| crystal | symmetry | theory | result |
|---|---|---|---|
| PtW₅ | Cmmm, orthorhombic | HSE06 | density of electronic states g(E) within roughly 0.2 eV on either side of the Fermi level 0.577 states/eV per atom |
| AgGaZn₂ | R3m, rhombohedral | optB88-vdW | density of electronic states g(E) within roughly 0.2 eV on either side of the Fermi level 0.280 states/eV per atom; mean carrier speed at the Fermi energy 9.945 10⁵ m/s |
| AuCu₂In | P4/mmm, tetragonal | LDA | density of electronic states g(E) within roughly 0.2 eV on either side of the Fermi level 0.280 states/eV per atom |
| full-Heusler GaNbRu₂ | - | SCAN | density of electronic states g(E) within roughly 0.2 eV on either side of the Fermi level 0.035 states/eV per atom |